r2SCAN + spin-orbit coupling gives LuY15O24 (C2, monoclinic) a r2SCAN gap with the coupling of 4.47 eV. r2SCAN + spin-orbit coupling gives K2NaGaAs2 (Ibam, orthorhombic) a r2SCAN gap with the coupling of 1.46 eV. r2SCAN + spin-orbit coupling gives Ca2AuP (P21/m, monoclinic) a r2SCAN gap with the coupling of 0.76 eV. r2SCAN + spin-orbit coupling predicts that barium chlorapatite (Ba5(PO4)3Cl) has a r2SCAN gap with the coupling of 5.86 eV. r2SCAN + spin-orbit coupling predicts that C6H8FNO2 (P41, tetragonal) has a r2SCAN gap with the coupling of 5.99 eV. r2SCAN + spin-orbit coupling gives BaSrPdO3 (Imm2) a r2SCAN gap with the coupling of 0.63 eV. r2SCAN + spin-orbit coupling gives K3Hg2Cl2F5 (I4/mmm) a r2SCAN gap with the coupling of 1.87 eV. r2SCAN + spin-orbit coupling predicts that Hf2N2S (P-3m1, trigonal) has a r2SCAN gap with the coupling of 1.20 eV. r2SCAN + spin-orbit coupling gives K2CaCdAs2 (P-4m2, tetragonal) a r2SCAN gap with the coupling of 1.06 eV. r2SCAN + spin-orbit coupling gives ReSi2O3(PO4)3 (P-1, triclinic) a r2SCAN gap with the coupling of 2.54 eV. r2SCAN + spin-orbit coupling predicts that LaAu3F12 (R-3c, rhombohedral) has a r2SCAN gap with the coupling of 2.69 eV. r2SCAN + spin-orbit coupling predicts that K4InBr4Cl (I4/m) has a r2SCAN gap with the coupling of 3.36 eV. r2SCAN + spin-orbit coupling gives BaLaAlO4 (P21/m, monoclinic) a r2SCAN gap with the coupling of 4.53 eV. r2SCAN + spin-orbit coupling gives C5H9NO3S (P-1, triclinic) a r2SCAN gap with the coupling of 2.83 eV. r2SCAN + spin-orbit coupling gives Ba3ScBi3 (Cmce) a r2SCAN gap with the coupling of 0.65 eV. r2SCAN + spin-orbit coupling gives Mg2ScTaN4 (P2/m) a r2SCAN gap with the coupling of 0.79 eV. r2SCAN + spin-orbit coupling predicts that C10H16ClCuN4S2 (C2/c, monoclinic) has a r2SCAN gap with the coupling of 3.15 eV. r2SCAN + spin-orbit coupling predicts that CaCuAs (P63/mmc, hexagonal) has a r2SCAN gap with the coupling of 0.07 eV. r2SCAN + spin-orbit coupling gives SrCuAs (I41md, tetragonal) a r2SCAN gap with the coupling of 0.18 eV. r2SCAN + spin-orbit coupling predicts that BaSrZrS4 (I4mm, tetragonal) has a r2SCAN gap with the coupling of 0.78 eV. r2SCAN + spin-orbit coupling gives RbSbF6 (R-3) a r2SCAN gap with the coupling of 6.28 eV. r2SCAN + spin-orbit coupling gives K2Cu4Sc4S9 (C2/m, monoclinic) a r2SCAN gap with the coupling of 0.83 eV. r2SCAN + spin-orbit coupling gives PbLu2Te4 (P2/m, monoclinic) a r2SCAN gap with the coupling of 0.93 eV. r2SCAN + spin-orbit coupling predicts that K2Ag2SrCl6 (C2/m, monoclinic) has a r2SCAN gap with the coupling of 3.47 eV.